Simulation summary

Within r2SCAN-D4/SMD//B3LYP-D4, Si–O bond cleavage in SiH3–OSiH3 (hydrogen silsesquioxane cluster model) by HF with H3O⁺ in aqueous solution (with 3 extra waters treated explicitly, 1 mol L⁻¹ preassembled etchant, via an associative path other than the lowest path identified) (remark: this method missed its lab check; rough, as a constrained structure stands in for a saddle) is found to have a ΔG‡ at 25 °C (maximum rise in G from the reactants or any prior minimum) of 61.4 kJ mol⁻¹.
zinc blende Al0.67Sc0.33N with O on 12.5% of the anion sites and compensating vacancies on 4.17% of the cation sites (stress-free, one quasi-random Al30Sc16N42O6 cell) was studied in r2SCAN (remark: not checked against measurements), where its a lattice parameter equals 4.522 Å.
A Zn atom (bonded to 4 O at 1.87 to 2.10 Å) in InGaZnO4 (amorphous, low density, 5.24 g/cm³) (non-defective cell, melt-quench realization 7) was studied in LAK on r2SCAN geometries (remark: such values missed their lab check; a learned potential made the glass), where its ⁶⁷Zn quadrupolar coupling constant C_Q equals -30.2 MHz.
Within r2SCAN-D4//ωB97X-D3(BJ), the dissociative attachment of a free electron to Ta(SiH3)F4 (gas phase, products Ta(SiH3)F3⁻ and F) (remark: not checked against measurements) is found to have a thermodynamic threshold (T = 0 K) of 4.82 eV.
Within r2SCAN-D4//ωB97X-D3(BJ), the bimolecular gas-phase exchange ScBr3 + SiH2Cl2 → ScBr2Cl + SiH2BrCl (remark: not checked against measurements) is found to have an enthalpy of activation at 298 K (singlet pathway, from separated reactants) of 8.7 kJ mol⁻¹.
Within r2SCAN on HSE06 geometries, Ti replacing Si in sinoite (Si2N2O) (charge -2, spin 1, about C1 symmetry, nucleus: Ti with 1 O at 1.91 Å and 3 N at 2.05 to 2.08 Å, part of the defect and with the most spin) (remark: transition-metal guests' couplings missed their lab check; this charge is never the stable one; the ground state is unsure; much of the isotropic part may be the PAW potential's error; the orbital term is left out, and may be large; in a test radical the isotropic part was over 25% off the all-electron value) is found to have a ⁴⁷Ti Fermi contact term a_iso of 14.3 MHz.
Within RPBE//rev-vdW-DF2, the reaction W(OH)Cl4* → WOCl4* + H* on Si-terminated tetragonal WSi2(112) (remark: this method puts whole depositions too far uphill; the surface itself rearranges) is found to have an energy change of the surface reaction, each species adsorbed on its own of -0.67 eV.
the reaction Ru(EtCp)(dmpd)* → Ru(EtCp)* + dmpd* on Ru(0001) (dmpd: 2,4-dimethylpentadienyl) was studied in RPBE//rev-vdW-DF2 (remark: this method puts whole depositions too far uphill; an adsorbed state has a lower form, perhaps behind a barrier), where its energy change of the surface reaction, each species adsorbed on its own equals -2.04 eV.
the surface reaction CCCHCHCHCHCHO(ads) + O(ads) → CCCHCHCHCHCO(ads) + OH(ads) on Cu(111) was studied in rev-vdW-DF2 (remark: this method missed its lab check), where its activation barrier with respect to the separately adsorbed reactants equals 1.24 eV.
Within r2SCAN-D4/SMD//B3LYP-D4 with no outer waters, the aqueous half-reaction [SeO4]²⁻ + 2 H⁺ + 2 e⁻ ⇌ [SeO3]²⁻ + H2O (remark: the same calculation in ωB97M-V/SMD missed its lab check; the method's mean absolute error on like measurements is 0.26 V) is found to have an E⁰ vs. standard hydrogen electrode of 0.52 V.
Within DD-r2SCAN, F on O's site next to a vacancy of O in α-quartz SiO2 (P3221) (in its lowest form at each charge) (remark: not checked against measurements) is found to have a (+1/0) donor level above the valence band of 6.75 eV, a pressure coefficient of the (+1/0) transition level relative to the valence band maximum of 94 meV/GPa and a pressure coefficient of EC − ε(+1/0) of 35 meV/GPa.
the gas-phase DI channel e⁻ + GeFBr3 → 2e⁻ + GeFBr2⁺ + Br was studied in r2SCAN-D4//ωB97X-D3(BJ) (remark: not checked against measurements), where its thermodynamic threshold (T = 0 K) equals 11.76 eV.
the gas-phase dissociative ionization e⁻ + Sr(C5Me5)2 → Sr(C5Me5)⁺ + C5Me5 + 2 e⁻ was studied in B2GP-PLYP-D3(BJ)//ωB97X-D3(BJ) (remark: not checked against measurements), where its thermodynamic threshold (T = 0 K) equals 8.22 eV.
Within scalar-relativistic CCSD(T), the chromium–indium neutral-atom pair in isolation (head-on impact, CM-frame energies, lowest electronic state obtained) (remark: not checked against measurements) is found to have a r_min(E = 3000 eV) of 0.4273 Å.
Within r2SCAN, tetragonal (P42/nmc) HfO2 with La on 6.25% of the cation sites and compensating vacancies on 1.56% of the O sites (clamped to the polar phase's (111) plane at +2% biaxial strain, in its own lowest orientation, one quasi-random Hf30La2O63 cell) (remark: not checked against measurements; the tetragonal cell is distorted, and is tetragonal only on average) is found to have a calculated bandgap (counting any defect levels) of 4.66 eV.
Within rev-vdW-DF2, CH2NC* on Ir(111) (remark: this method missed its lab check) is found to have an E_f [CH4(g)/NH3(g)/H2(g) reference] of 2.72 eV.
W single atom + V_S(top) in free-standing 1T-SnS2 monolayer was studied in r2SCAN+rVV10 (remark: not checked against measurements; may not be converged; a trap on the path costs more to leave; from below, a trap on the path costs more to leave), where its Eb(top→bottom) through the sheet, referenced to the landing site equals 0.75 eV and its activation energy for passing through the sheet from below, starting from the landing site equals 0.07 eV.
the gas-phase dissociative ionization e⁻ + PH2(NEtMe) → PH2⁺ + NEtMe + 2 e⁻ was studied in ωB97M-V//ωB97X-D3(BJ) (remark: not checked against measurements), where its thermodynamic threshold (T = 0 K) equals 12.48 eV.
Within RPBE//rev-vdW-DF2, AlH3(N(CH3)3) adsorbed on Al-terminated θ-CuAl2(001) precovered with 8.2 Cl per nm² (A = 1.46 nm²) (remark: the same calculation in rev-vdW-DF2 missed its lab check on clean surfaces; the surface itself rearranges; it binds differently on the clean surface) is found to have a change in adsorption energy relative to the clean surface (positive = weaker binding) of 0.41 eV.
Within r2SCAN+rVV10, the etch step *Ga + *OH + HF(g) + H2O(g) → *Ga-F + H2O(g) + H2O(g) (HF turning OH into H2O, with H2O as the proton's relay) on GaN(0001) with OH (θ = 0.75) and H2O (θ = 0.25) coadsorbed on separate surface Ga atoms (cell area 1.05 nm²) (remark: not checked against measurements; other bonds change too; the polar slab has an unscreened field; the surface is metastable, as it has a lower form) is found to have a coadsorption energy of the two molecules before reaction (negative = bound) of -1.44 eV.
Within HSE06, N on Si's site next to interstitial O in diamond cubic Si (Fd-3m) (in its lowest form at each charge) is found to have a lowest eigenvalue of the elastic dipole tensor in charge state 0 (positive for lattice expansion) of -14.9 eV, an intermediate principal elastic dipole component, charge 0 (sign convention: positive = expansive) of -5.2 eV and a P1 in the 0 charge state (elastic dipole principal values ordered P1 ≥ P2 ≥ P3, positive for dilatation of the crystal) of 7.1 eV.
Ba-doped polar orthorhombic ZrO2 (Pca2₁) with Ba on 3.12% of cation sites and charge-compensating vacancies on 1.56% of O sites ((111) film, εxx = εyy = 0%, single SQS cell (Zr31BaO63), lowest unconstrained switching pathway found, 32 f.u. switched) was studied in HSE06 on r2SCAN+rVV10 geometries (remark: not checked against measurements), where its ferroelectric switching barrier equals 49.9 meV per formula unit.
Within r2SCAN+rVV10, perovskite BaTiO3 ((001) film at 0% biaxial strain, space group R3m) (remark: not checked against measurements) is found to have an effective number of nearest neighbors around Ti of 5.2, a maximum atomic displacement of Ti relative to its ideal position of 0.18 Å and a maximum atomic displacement of O relative to its ideal position of 0.03 Å.
Within transition-state theory on rev-vdW-DF2//r2SCAN+rVV10, the reaction Mo(CO)6 → Mo(CO)6* (between the inhibitors) at a full inhibitor layer of butylamine (bound by BuNH2 → C4H10N* + ½ H2; 5.9 per nm²), less one molecule per cell, on bare Mo(110) surface (1.54 nm² supercell, gas pressure 10 Pa) (remark: not checked against measurements; from a constrained structure, not a true saddle; its electronic state is in doubt; the top may be a constrained point on the way into the layer; with estimated vibrations) is found to have an Arrhenius activation energy of the reaction from the adsorbed state at 250 °C of 1.69 eV and a log10[k(250 °C)/s⁻¹] for the adsorbed precursor state reacting of -6.9.